First-principles data

| formula | space group | system | functional | VBM depth below vacuum [eV] |
|---|---|---|---|---|
| Cs2NaCo(CN)6 | P21/c, #14 | (001) face, top layer N, then a half-occupied layer of Cs and C, from the bulk band edges | HSE06 | 7.93 |
| K2Mg(CO3)2·4H2O | P21/c | (100) surface, ending in H over O, from the bulk band edges | r2SCAN+rVV10 | 5.80 |
| MgSc2O4 | Fd-3m, #227 | (110) face, top layer a half-occupied layer of O, then a half-occupied layer of Sc, a half-occupied layer of O and MgScO2, from the bulk band edges | HSE06 | 7.35 |
| Sr3GeN3 | R-3, #148 | (0001) face, top layer 3 Sr, then Ge, from the bulk band edges | r2SCAN | 2.66 |
| ZnTa2O6 | P42/mnm, #136 | (110) face, top layer 2 O, then O, from the bulk band edges | HSE06 | 8.42 |
| Ge2O3F2 | P-1 | (01-1) surface, ending in F (out of OF2) over half a plane of Ge, OF (out of OF2) and O, from the bulk band edges | r2SCAN | 8.14 |
| KF·2H2O | Pmc21, #26 | (100) face, top layer F0.5H2O (out of FH2O), then H, from the bulk band edges | HSE06 | 7.98 |
| Ga2Te5 | I4/m | (101) surface, ending in Te over Ga, from the bulk band edges | HSE06 | 5.51 |
| Ni3Mo2O8(TeO3) | C2/m | (11-1) surface, ending in O over O and O, from the bulk band edges | r2SCAN+U | 7.41 |
| BaYAgO3 | P21/m, #11 | (100) face, top layer Ba, then O, from the bulk band edges | r2SCAN | 1.97 |
| double perovskite Sr2CaTeO6 | - | (010) face, top layer O, then O and SrO, from the bulk band edges | HSE06 | 7.54 |
| BeCdSn2As4 | I-42m, #121 | (110) face, top layer a half-occupied layer of As, then 2 Sn, from the bulk band edges | r2SCAN+rVV10 | 4.84 |